DFT results

crystal, space group, functional, volume per atom [Å³/atom]
BaMnTe2, Pnma, r2SCAN+rVV10, 35.1
NaAlSnS4, I-4, HSE06, 26.3
Ca3 O4 Sr1, "Pm-3m, cubic", r2SCAN, 14.7
Sr3Ag2O5, Immm, HSE06, 15.3
Cu1 Fe1 O3, "Pnma, orthorhombic", r2SCAN+U, 11.4
Cd3 S1 Se2, "Cc, monoclinic", r2SCAN+rVV10, 27.2
K2Ba2O3, C2/m, r2SCAN, 24.3
Hf1 Sc1 Sn1, "P63/mmc, hexagonal", r2SCAN, 21.6